* iridium (Ir) (Fm-3m), (110) slab, 16.3 Å thick slab, stepped cut, 2.72 × 7.69 Å surface cell: r²SCAN (remark: r2SCAN probably overstates the clean faces' magnetism) work function 5.17 eV [measured: Ir (phase not stated): work function = 5.42 eV ((110) face, recommended literature value)]
* Fe (Im-3m), cleavage through a sheet of P on Fe sites in the (100) plane, 3.22 P per nm² or 1 per 4 primitive cells of the plane, neutral cell, cut between atomic planes 1.39 Å apart, with P on the relaxed surface after cleaving: PBEsol work function (of the face with P) 3.88 eV
* titanium nitride (TiN) (Fm-3m), (100) cleavage through a layer of substitutional Fe on Ti sites, Fe at 2.79 atoms per nm² = 1 per 4 primitive cells of the plane, no net charge, cut between atomic planes spaced 2.12 Å, Ti+N on both sides, relaxed cleaved surface carrying Fe: r²SCAN work function (of the face with Fe) 3.03 eV
* Rh (Fm-3m), (5 3 -1) surface, unreconstructed, vicinal to (110): PBEsol (remark: not checked against measurements) work function 4.73 eV